First-principles data

With r²SCAN+rVV10, we obtain for an F atom (bonded to 3 Ru of the surface) of reacted SF4 (split into F3S (on Ru) and F (on Ru)) on O-precovered Ru(0001) (0.25 ML, hcp sites, 2×2) (coverage 0.99 per nm²) (remark: other products may be lower) a shortest adsorbate–surface F–Ru distance of 2.19 Å, a max. F-Ru bond length (adsorbate-substrate) of 2.28 Å and a height h above the top non-H atom of the adsorbate-free slab of 0.5 Å.